DFT results

Within HLE16, MgZn3Se3Te [P3m1, no. 156] is found to have an average electronic part of the relative permittivity of 4.998 and a zero-frequency electronic refractive index (directional average) of 2.236.